Computed values

When Nb₂RuAg (P4/mmm, #123) is calculated with DFT (PBEsol), the softest optical mode frequency at q = 0 (negative if unstable) is 120.2 cm^-1.